First-principles data

r2SCAN run on tetragonal IrFe8 (I4/mmm) finished: magnetic moment on the iridium atom = 0.68 μB
r²SCAN+rVV10 run on Sr2MgBiP (Cmc21) finished: NN Mg–P separation = 2.67 Å, NN Mg–Bi separation = 2.86 Å, NN Sr–P separation = 3.10 Å
r²SCAN+rVV10 run on C4H5N9Zn (P21/c) finished: NN N–H separation = 1.02 Å, NN C–H separation = 1.09 Å, dNN(N–N) = 1.29 Å, NN C–N separation = 1.33 Å, NN Zn–N separation = 1.98 Å
r²SCAN+rVV10 run on C8H6Cl2HgN4 (P2/c) finished: rate of change of the band gap with pressure = -26.3 meV/GPa, theoretical bandgap volume deformation potential αV = 0.50 eV, theoretical aV (lowest direct gap) = 0.34 eV, bulk modulus of elasticity = 19.1 GPa